With r2SCAN+rVV10, we obtain for SnMoO4F2 in P-1 a theoretical density of 5.03 g/cc, a decomposition energy (negative if stable) of 28 meV atom⁻¹ and a cohesive energy Ec of 5.03 eV per atom.
With DFT-r2SCAN, we obtain for Mo2SeS3 in Pnma an elastic shear modulus of 28 GPa and a modulus of elasticity in tension of 67 GPa.
With r2SCAN with independent particles and HSE06's gap, where absorption reaches 1 per μm, we obtain for LiSrCaMg2ScN4 in P21/m (gap: HSE06, wavelength: 589, thickness: 500) (remark: by direct transitions alone, 0.29 eV above the indirect gap) a photon energy at which the absorption coefficient reaches 1 μm⁻¹ of 3.68 eV.
Calculations on Y3Ga3V2O12 in Ia-3d with DFT-r2SCAN yield a V/N of 12 Å³/atom.
Calculations on the (100) surface of Na3Li3Sb2 in P-4m2 with r2SCAN+rVV10 yield a specific surface energy of 0.5 J m-2.
Calculations on Sc4GeS2 in Cmcm with r2SCAN+rVV10 yield a formation energy per atom of -1.6 eV per atom.
With HSE06 (on a learned potential's structures, which DFT didn't relax again where its forces were small, with any size correction from that potential's own relaxations, and in SCAN's lattice), we obtain for SO3 in P212121 (ion: H, by: interstitial, directions: 3) a HSE06 hydrogen interstitial migration energy for three-dimensional diffusion of 0.20 eV.
Calculations on the WIr8Tl(100) surface in Cmmm with DFT-r2SCAN yield a specific surface energy of 2.7 J m-2.
With DFT-PBEsol, we obtain for Ta11TcGe24 in C222 an elastic shear modulus of 116 GPa and a modulus of elasticity in tension of 283 GPa.
Calculations on Fe5Al4O2N3 in P-4m2 with DFT-r2SCAN (remark: the magnetic order is undecided) yield a magnetic moment of 1.0 μ_B/atom.
Calculations on the (11-20) surface of ScPb2 in P6222 with DFT-r2SCAN yield a workfunction of 3.8 eV.
With DFT-HSE06, we obtain for Tl10Sr12O17 in P-3m1 a computed band gap Eg of 2.8 eV.
With DFT-r2SCAN, we obtain for Tb2FeSe4 in Pnma (remark: 4f moments left out) a max. atomic moment of 3.33 Bohr magnetons, a μ0M of 0.00 T and an energy of the lowest non-ferromagnetic order relative to the ferromagnetic state of -4 meV per magnetic atom.
Calculations on D022 TaAl3 in I4/mmm with DFT-r2SCAN yield a compression modulus of 143 GPa.
With RPBE, we obtain for the Fe2Co(10-13) surface in P-3m1 (slab: large) an Ead of N using RPBE of -0.84 eV.
Calculations on HfZnP2 in P3m1 with DFT-HSE06 yield a V/N of 20 Å³/atom.
With DFT-r2SCAN, we obtain for Na2Pt2B in P4/mbm a computed band gap Eg of 0.0 eV.
Calculations on Zr3C2Sb in P63/mmc with DFT-r2SCAN yield a formation energy per atom of -0.9 eV per atom.
With DFT-HSE06, we obtain for PbCd2S3 in Pmn21 a computed minimum direct band gap of 2.66 eV.
With DFT-r2SCAN, we obtain for PtPbBi in P-62m a V/N of 25 Å³/atom.
With DFT-r2SCAN, we obtain for TaWB2 in Pmmn a V/N of 11 Å³/atom.
Calculations on the Ni2In2Ga(0001) surface in P-3m1 (no spin) with DFT-PBEsol yield a workfunction of 4.1 eV.
Calculations on Sr4TiN4 in P-43m with HSEsol yield a V/N of 17 Å³/atom.
Calculations on RaSnO3 in Pm-3m with DFT-r2SCAN yield a formation energy per atom of -2.4 eV per atom.